DFT results

When ordered Ge$_{1.5}$Sn$_{1.5}$N$_4$ (space group Pm, monoclinic) (+1% strain applied along the [001] axis) is calculated with GGA-PBE, the effective mass of electrons is 0.13 m0.
We ran GGA-PBEsol on 3C-silicon carbide (space group F-43m, cubic) and found that its ΔH$_f$ is -0.27 eV/atom. As measured, it has a formation enthalpy of -65.3 kJ/mol (β, cubic, 298 K).